DFT results

Crystal; Symmetry; Case; Method; Result
AlB6N4P3; R3m; -1.5% biaxial strain in the (0001) plane; GFN1-xTB (tight binding); "total energy per atom referenced to zero strain 5.979 meV/atom; half-trace of the in-plane stress tensor (compression negative) -7.028 GPa"
FeSi; Pm-3m; -1% biaxial strain in the (110) plane; HSE12s; "total energy per atom referenced to zero strain 3.157 meV/atom; half-trace of the in-plane stress tensor (compression negative) -5.274 GPa"
LiNbO3-type LiTaO₃; -; ε_[0001] = +3%, uniaxial; MS1; "total energy per atom referenced to zero strain 7.028 meV/atom; uniaxial stress (+ tensile, − compressive) 6.506 GPa"
ordered Sn₀.₀₆₂₅Ge₀.₇₅Si₀.₁₈₇₅; P3m1, No. 156; -3% isotropic strain within the (0001) plane; GFN1-xTB (tight binding); "total energy per atom referenced to zero strain 19.79 meV/atom; half-trace of the in-plane stress tensor (compression negative) -4.387 GPa"
10H-SiC; P3m1, No. 156; +0.5% isotropic strain within the (101̄0) plane; DFT-PBEsol; "total energy per atom referenced to zero strain 0.876 meV/atom; half-trace of the in-plane stress tensor (compression negative) 2.697 GPa"
Ti₆Nb₃NiPd₂; Cmmm, No. 65; strained +1.12% in shear between [100] and [001]; PET-OMat-S (machine-learned potential); "total energy per atom referenced to zero strain 0.362 meV/atom; shearing stress (τ) 0.622 GPa"
ordered In₀.₅Ga₀.₅As₀.₂₅Sb₀.₇₅; Pmm2, No. 25; +2% isotropic strain within the (100) plane; SevenNet-0 (machine-learned potential); "total energy per atom referenced to zero strain 4.669 meV/atom; half-trace of the in-plane stress tensor (compression negative) 1.193 GPa"
ScAu4; I4/m; +1.6% uniaxial strain along [110]; PET-OMat-S (machine-learned potential); "total energy per atom referenced to zero strain 1.357 meV/atom; uniaxial stress (+ tensile, − compressive) 1.461 GPa"
orthorhombic tridymite (SiO₂); C222₁, No. 20; +1% biaxial (001) strain at constant perpendicular cell length; Tersoff (force field); "total energy per atom referenced to zero strain 1.536 meV/atom; half-trace of the in-plane stress tensor (compression negative) 1.522 GPa"
InGa₅P₅Sb; P3m1, No. 156; +1.2% isotropic strain within the (0001) plane; DFT (r2SCAN); "total energy per atom referenced to zero strain 3.425 meV/atom; half-trace of the in-plane stress tensor (compression negative) 1.988 GPa"
CsBe₄P₃; P4/mmm, No. 123; [100] axis strained by +2%, remaining dimensions unchanged; GAM; "total energy per atom referenced to zero strain 2.985 meV/atom; uniaxial stress (+ tensile, − compressive) 2.853 GPa"
gray antimony (Sb); -; +1% biaxial (112̄0) strain at constant perpendicular cell length; DFT (LDA); "total energy per atom referenced to zero strain 1.849 meV/atom; half-trace of the in-plane stress tensor (compression negative) 0.982 GPa"
InGa₆P₇; Imm2, No. 44; +1.6% isotropic strain within the (001) plane; GFN1-xTB (tight binding); "total energy per atom referenced to zero strain 3.721 meV/atom; half-trace of the in-plane stress tensor (compression negative) 1.609 GPa"
ordered Ga₀.₇₅Al₀.₂₅P₀.₂₅As₀.₇₅; P3m1, No. 156; +1% isotropic strain within the (0001) plane; DFT-PBEsol; "total energy per atom referenced to zero strain 2.309 meV/atom; half-trace of the in-plane stress tensor (compression negative) 1.651 GPa"
ordered Mg₀.₅Cd₀.₂₅Zn₀.₂₅Se; P4̄m2, No. 115; -2% isotropic strain within the (110) plane; MACE-MPA-0 (machine-learned potential); "total energy per atom referenced to zero strain 3.417 meV/atom; half-trace of the in-plane stress tensor (compression negative) -1.029 GPa"
3R-YCuO₂; -; ε_[112̄0] = -2%, uniaxial; DFT (r2SCAN); "total energy per atom referenced to zero strain 2.980 meV/atom; uniaxial stress (+ tensile, − compressive) -3.132 GPa"